Simulation summary

| Crystal | Symmetry | Case | Theory | Result |
|---|---|---|---|---|
| GePoS | P21/m | - | rev-vdW-DF2 | average distance from S to its 2 nearest neighbors 2.476 Å |
| K2Ga2O2TeS | Pmm2, No. 25 | superlattice with a 1 + 1 repeat | r²SCAN | average distance from S to its 2 nearest neighbors 2.323 Å |
| SnSeS | Pc, No. 7 | superlattice with a 2 + 2 repeat | HSE | average distance from S to its 2 nearest neighbors 2.408 Å; average distance from Se to its 2 nearest neighbors 2.532 Å |